Computed values

GeSi (Fmmm), -1.5% biaxial strain in the (001) plane; PET-OMAD-S (machine-learned potential); average volume per atom 22.1 A^3/atom
CsF6LiPt (P312), on the lattice of RbLiPtF6; PBEsol; lowest ω_opt(Γ) (< 0 if imaginary) 49.43 cm-1; average ε∞ 2.385; n∞ (orientational average) 1.544; Δn (ne − no) -0.014
K2SnSe3 (P-1), -1.5% biaxial strain in the (001) plane; LDA; calculated minimum direct band gap 1.518 eV
CaO2 (Immm), -0.75% biaxial strain in the (100) plane; HSE06; calculated bandgap energy 4.08 eV
Al3AsBP3 (Pmm2); r2SCAN; distance from As to its farthest first-shell neighbor 2.402 angstrom
AcCuOTe (P4/nmm), +1% biaxial strain in the (001) plane; r2SCAN (remark: without LO-TO splitting); maximum zone-center phonon frequency (no LO-TO splitting) 395 cm-1
calcium metagermanate (CaGeO3) (R-3); LDA; average ε∞ 3.788; n∞ (orientational average) 1.946; Δn (ne − no) -0.065
CNV2 (P-6m2); r2SCAN (remark: without LO-TO splitting); maximum zone-center phonon frequency (no LO-TO splitting) 705 cm-1